Computed values

At the r²SCAN+rVV10 level, Ta3N5 [Cmcm] shows a volumetric mass density of 10.00 g/cm³, an energy above the convex hull of competing phases of -71 meV atom⁻¹ and a cohesive energy of 7.44 eV per atom. When Ta3N5 (Cmcm) is measured, the density is 9.85 g/cm³.